Calculated properties

HISS predicts that the F-decorated V_O near the interface between the (001) face of monoclinic HfO2 and amorphous SiO2 (6.2 Å into the a-SiO2 from interface 1) (remark: one site in one model; not checked against measurements) has an energy gain on capture of a free F atom (positive if bound) without change of the charge state +1 of 7.00 eV, an energy gain on capture of a free F atom (positive if bound) without change of the charge state 0 of 3.45 eV and a binding energy (positive if bound) relative to a free F atom (Fermi level at the CBM of monoclinic HfO2) of 4.91 eV.